Calculated properties

r2SCAN meta-GGA gives Sr₂TiRuO₆ (I4/m) a computed band gap of 0.00 eV.

AM05 predicts that TlYCdN₂ (Pmm2) has a volume of 21.6 Å³/atom.

r2SCAN meta-GGA predicts that GaB₂N₂P (P3m1) has a mean electron mass of 0.41 m_e.

PET-OMAD-S+D3(BJ) (machine-learned potential) gives BeS (P6₃/mmc) an energy of formation of -0.78 eV/atom. When BeS (F-43m) is measured, the formation enthalpy is -55.8 kcal/mol (298 K).